Simulation summary

With r²SCAN, we obtain for F at the Σ3 symmetric tilt boundary with (111) boundary plane and [1-10] tilt axis in fcc Rh (1 solute atom per 0.75 nm²) (remark: not checked against measurements; the host has moments that may be an artifact) a free-surface segregation energy, ΔE_seg^FS, relative to substitutional solute in bulk Rh, for the lowest-energy site on either fracture surface (negative = segregation favored) of -3.72 eV.

With r2SCAN+rVV10, we obtain for the reaction Si-C + HF → Si-F + H-C of one molecule with one Si-C bond in Si40C44H60 model of a-SiC:H at 42 at% H (min. found across such bonds) (remark: barely checked against measurements; the glass is a bond-switching model; probably about 0.2 eV too low, to judge by coupled cluster on molecules) an energy of the transition state with respect to the separated reactants (free molecule and glass) of 0.51 eV.

Calculations on the reaction SiF* → F* + Si* on Si-terminated MnP-type RhSi(011) (axes b < a < c) with optB88-vdW//rev-vdW-DF2 (remark: the same calculation in rev-vdW-DF2 missed its lab check) yield an energy barrier for the surface reaction from the adsorbed initial state of 0.56 eV.

With r2SCAN ΔSCF on r2SCAN+rVV10 geometries, we obtain for an N atom (in C6H18N3Ti; bonded to 2 C and Ti; one of 2 alike) of the adsorbed product of the step Ti(NMe2)4 → Ti(NMe2)3* + NMe2* on Ru(0001) slab with an ordered (2×2) overlayer of O adatoms in threefold hcp positions (¼ monolayer) (coverage 0.99 × 10¹⁴ cm⁻²) (remark: not checked against measurements; the product may have lower forms) an initial-state part of the N 1s shift (relative to N bonded to 2 C and Ti in gaseous Ti(NMe2)4, after adding the adsorbate-free surface's work function) of 1.76 eV.

With GGA-PBEsol, we obtain for B33 ZrNi (Cmcm) (r2SCAN structure, axes a < c < b) (remark: the lattice has imaginary phonons at 295 K in one or more functionals) an areal ballistic conductance for transport normal to the (111) plane of 0.521 ×10¹⁵ S/m².

With r2SCAN+rVV10, we obtain for the band of the Si-H stretch of SiH bonded to three Si (3 modes per cell) at the reacting site after the step Si-H* + SiCl4 → Si-SiCl3* + HCl on Si(100)-(2×1), with one H on each dimer atom (1.2 nm² cell) (remark: the product may have lower forms) a lowest harmonic normal-mode frequency within the band of 2178 cm⁻¹ and a harmonic frequency ω of the band's highest-frequency mode of 2193 cm⁻¹.

Calculations on wurtzite Al0.75Sc0.25N with Hf on 18.8% of the cation sites and compensating vacancies on 6.25% of the cation sites (stress-free, one quasi-random Al24Sc12Hf9N48 cell, single domain) with r²SCAN (remark: not checked against measurements) yield a 33 component of the piezoelectric stress tensor e of 3.99 C/m², a 31 component of the piezoelectric stress tensor e of -0.71 C/m², a 15 component of the piezoelectric stress tensor e of -0.03 C/m² and a piezoelectric modulus e31,f of a laterally clamped film of -3.91 C/m².

Calculations on the surface reaction CHNH2_ads → CNH2_ads + H_ads on NiAl(110), Al/Ni termination with harmonic transition-state theory on rev-vdW-DF2 (remark: this method missed its lab check on barriers) yield a log10(kf/s⁻¹) at 200 °C of 6.0, a log10(kf/s⁻¹) at 300 °C of 7.5, a log10(kf/s⁻¹) at 400 °C of 8.5 and a log10(k_rev/s⁻¹) at 300 °C, per site at unit coverages of 6.3.

Calculations on a Zn atom (bonded to 4 O; 2.70 Å from the defect) at an O vacancy holding two H (charge +2; as one H on metal and a hydroxyl; the missing O was bonded to 2 In and 1 Ga; nearest metals Ga at 1.8 Å, In at 2.4 Å, Zn at 2.9 Å, In at 3.0 Å and In at 3.7 Å) in a-InGaZnO4 (cooling rate 270 K/ps) with LAK on r2SCAN geometries (remark: such values missed their lab check; a learned potential made the glass) yield a ⁶⁷Zn quadrupole coupling constant (C_Q) of 25.0 MHz.

With r2SCAN+rVV10 with PBEsol's Born charges and ε∞, we obtain for rutile TiO2 with 1 Mg for Ti and 1 O vacancy in 8 formula units (lowest arrangement found, (110) film at +2% biaxial strain, space group P1, the ideal rutile cell's axes a ≤ b, single domain at 0 K and fixed strain) (remark: this method missed its lab check; for one orientation of the dopants; the cell is polar, so this may be a frozen ferroelectric's response; undoped rutile TiO2 comes out much too soft) a relative permittivity normal to the film between −1 and +1 MV/cm of 49.0, an induced polarization along the film normal at E = 1 MV/cm (stiffer bias polarity) of 4.16 μC/cm2 and a stored energy density U (E = 1 MV/cm, out of plane, stiffer polarity) of 2.05 J/cm³.

With r2SCAN+rVV10, we obtain for a slab model of the orthorhombic Pca21 Hf0.5Zr0.5O2 (111) surface (free-standing, 5 cation layers) (Ps along c, interleaved Hf and Zr atomic layers, double-sided HF adsorption, 4 per side per 45 Å² cell) (remark: not checked against measurements) a bond length averaged over cation layer 1 counting inward from the face toward which the polarization points of 2.115 Å, a bond length averaged over cation layer 2 counting inward from the face toward which the polarization points of 2.134 Å, a bond length averaged over cation layer 3 counting inward from the face toward which the polarization points of 2.132 Å, a bond length averaged over cation layer 4 counting inward from the face toward which the polarization points of 2.131 Å and a bond length averaged over cation layer 5 counting inward from the face toward which the polarization points of 2.111 Å.

With r2SCAN+rVV10, we obtain for a surface Ti atom (bonded to 6 O; 3.6 Å below the surface's top heavy atom; one of 4 alike) of hydroxylated tetragonal SrTiO3(001), SrO-ended, with 3.3 OH that bridge two Sr and 3.3 lattice OH per nm² (remark: the real surface's full reconstruction is left out; the surface is metastable, as it has a lower form) a smallest bond length d(Ti–O) of 1.93 Å and a longest Ti–O bond of 2.09 Å.

With RPBE//rev-vdW-DF2, we obtain for the reaction Mo(cyclo[C(CHCH3)CHCHCHCHCH])(PhEt)* → Mo(PhEt)* + cyclo[C(CHCH3)CHCHCHCHCH]* on Mo(321) (PhEt: ethylbenzene) (remark: this method puts whole depositions too far uphill; close to its periodic image, so may depend on the cell's size) a reaction energy relative to isolated adsorbed species, without coadsorbate interactions of -0.79 eV.

With HSE06 on r2SCAN geometries, we obtain for an In atom (bonded to 6 O; 3.46 Å from the defect) at interstitial H (charge -1; as H on metal; nearest metals Zn at 1.7 Å, In at 2.0 Å, In at 3.0 Å, Zn at 3.1 Å and In at 3.5 Å) in amorphous InGaZnO_x (In/Ga/Zn molar ratio 5/1/3) (remark: such values missed their lab check, which had only other elements; a learned potential made the glass; usually not the lowest form at this charge) a C_Q(¹¹⁵In) of -145 MHz.

With binary-encounter-Bethe (BEB) theory on Hartree-Fock orbitals with an ωB97M-V threshold, we obtain for gaseous CrO2Cl(NH2) (name: amidochlorodioxochromium) (remark: not checked against measurements; its ionization threshold is unsure; Hartree-Fock's electronic state may differ from DFT's) an electron-impact ionisation rate coefficient for Maxwellian electrons at kT = 2 eV of 1.1e-16 m³/s, an electron-impact ionisation rate coefficient for Maxwellian electrons at kT = 3 eV of 1.2e-15 m³/s, an electron-impact ionisation rate coefficient for Maxwellian electrons at kT = 5 eV of 9.6e-15 m³/s and an electron-impact ionisation rate coefficient for Maxwellian electrons at kT = 10 eV of 5.9e-14 m³/s.

With RPBE//PBE0-D3(BJ), we obtain for the gas-phase reaction SiH3N(C(CH3)(NCH3))(CH3) → HMe-amd + SiH2 (HMe-amd: N,N'-dimethylacetamidine) (remark: not checked against measurements) an enthalpy change for the reaction at 298 K of 239.8 kJ/mol.